ωB97X-D3(BJ) run on gaseous IrMeF3⁺, singlet, cation of: trifluoro(methyl)iridium finished: Ir–C distance = 2.046 Å, center–ligand internuclear distance R(Ir–F) = 1.789 Å, C-Ir-F bond angle (min.) = 94 deg, θ_max(C–Ir–F) = 95 deg, smallest F–Ir–F bond angle = 119 deg, maximum bond angle θ(F-Ir-F) = 120 deg
scalar-relativistic LDA run on two-atom system of uncharged Mg and Nb in free space, CM-frame energies, classical scattering off the repulsive wall of the lowest electronic state found (remark: not checked against measurements) finished: momentum-transfer cross section at 100 eV = 3.65 Å², momentum-transfer cross section at 300 eV = 2.04 Å², momentum-transfer cross section at 1000 eV = 0.993 Å², momentum-transfer cross section at 3000 eV = 0.466 Å²
RPBE//rev-vdW-DF2 run on Ti(CH₃) adsorbed on the Al-terminated Al₃Ti(110) surface (remark: the same calculation in rev-vdW-DF2 missed its lab check) finished: E_f [reference phases: Ti(s), CH₄(g), H₂(g)] = 0.97 eV
ωB97M-V//ωB97X-D3(BJ) run on reaction TaHF₃(g) → TaHF₂(g) + F(g) (remark: not checked against measurements; a ground state's spin is unsure) finished: 0 K bond dissociation energy = 6.03 eV